crystal & theory & overall reaction energy [kJ mol⁻¹] & ΔE$_{ST}$ of the inserting species [kJ mol⁻¹] \\
\hline
reaction in which CHCl inserts into the bond between Cl$_3$Si and GeH$_3$ & OrbMol (a learned potential, on PBE0 structures) & -376.84 & 23.38 \\